Calculated properties

| Formula | Space group | System | Theory | Lowest of the three local vibrational mode energies of He (host atoms fixed) [meV] | Energy quantum of the second-highest of the three localised helium vibrations with the host held fixed [meV] | Energy of the highest of the three local vibrational modes of He in a frozen host lattice [meV] |
|---|---|---|---|---|---|---|
| ZrN | Fm-3m, No. 225 | He bound to the N vacancy, He coordinated by 3 Zr and 3 N | DFT-r2SCAN | 48 | 78 | 78 |
| Pd2Si | P-62m, No. 189 | helium interstitial (He_i), helium in its most stable position, adjacent to 9 Pd and 2 Si, with off-site displacement of host Si | DFT-r2SCAN | 48 | 48 | 61 |